Computed values

| Compound | Space group | System | Functional | Remark | Effective mass of electrons [m₀] |
|---|---|---|---|---|---|
| SbTaCl$_8$ | No. 65 | at 1 gigapascals | PBE+D3(BJ) | - | 0.55 |
| Cd4Se3Te | Cm | +2.25% shear strain between [010] and [100] | DFT (r2SCAN) | - | 0.09 |
| Al$_4$PSb$_3$ | No. 25 | (001) in-plane biaxial strain of -1% | revPBE+D3 | - | 0.23 |
| Ag2GeO2 | C2/c | - | DFT (PBEsol) | - | 0.89 |
| Ta$_2$NbVO$_{10}$ | No. 6 | (001) in-plane biaxial strain of -2.4% | DFT (r2SCAN) | doubtful | 2.28 |
| HfGeSi$_2$O$_8$ | No. 119 | +2% biaxial (110) strain at constant perpendicular cell length | DFT (PBEsol) | - | 0.34 |
| NaLaTi$_2$O$_6$ | No. 25 | at 2.5 gigapascals | DFT (r2SCAN) | doubtful | 0.63 |
| Al4P2AsSb | Pmm2 | - | DFT (r2SCAN) | - | 0.28 |
| tetragonal perovskite PbTiO$_3$ | - | uniaxial strain ∥ [110]: +1.5% | GLLB-SC | doubtful | 1.26 |
| half-Heusler ScNiSb | - | - | DFT (PBEsol) | doubtful: the gap is so narrow that the bands may be inverted | 0.80 |
| InAlN$_2$ | No. 156 | cell parameters taken from GaAlN$_2$ | DFT (PBE) | - | 0.22 |
| KBiGe$_2$O$_6$ | No. 121 | - | r²SCAN+rVV10 | - | 0.41 |